Computed values

## Rh (space group Fm-3m), in uniaxial strain normal to (110), lateral lattice held
r²SCAN results
remark: run without spin, though a magnetic state lies lower at the highest stress; past the first instability in r2SCAN
length of the most stretched Rh–Rh bond at 12% tensile strain: 3.010 Å
length of the most stretched Rh–Rh bond at 15% tensile strain: 3.090 Å
length of the most stretched Rh–Rh bond at 18% tensile strain: 3.171 Å
length of the most stretched Rh–Rh bond at 21% tensile strain: 3.251 Å
length of the most stretched Rh–Rh bond at 24% tensile strain: 3.332 Å
length of the most stretched Rh–Rh bond at 27% tensile strain: 3.413 Å